DFT results

scalar-relativistic r2SCAN run on an isolated pair of neutral V and Sb atoms, lowest electronic state found, the interaction energy over the bare nuclei's repulsion (remark: not checked against measurements; r2SCAN's free V atom has a configuration that isn't the lowest in CCSD(T)) finished: screening function (1.6 Å apart) = 0.00120, screening function (1.8 Å apart) = 0.000464, screening function (2 Å apart) = 2.57e-05, screening function (2.2 Å apart) = -0.000193, screening function (2.4 Å apart) = -0.000291
r2SCAN+rVV10 run on a free-standing (101) film of 8 cation layers cut from polar orthorhombic (Pca21) ZrO2, polar axis c, with 5 H2O taken up on each face per 37 Å² cell (remark: not checked against measurements; it may have no barrier to the lower form; only metastable) finished: polar displacement in the film's middle as a share of the bulk's (along the bulk's direction) = 52 %, polar displacement of the cations relative to the anions in the film's middle (in-plane magnitude) = 0.149 Å, polar displacement of the cations relative to the anions in the film's middle (toward the positive face) = 0.065 Å